First-principles data

Ga2Al3As5 (space group Cm) (ε_[100] = -0.8%, uniaxial) was studied in r2SCAN, where its atomic volume equals 22.7 A^3/atom.

Within HSE06, CsScSTe (space group R3m) is found to have a calculated minimum vertical band gap of 2.121 eV.

Within r2SCAN, Ti2VSi2 (space group P4/mbm) (ε_[110] = -1%, uniaxial) is found to have a lowest optical phonon frequency at Γ (imaginary shown as negative) of 148.9 1/cm.

Within GFN1-xTB (tight binding), NbWSSe3 (space group P3m1) (at 8 GPa) is found to have a calculated Eg of 0.00 eV.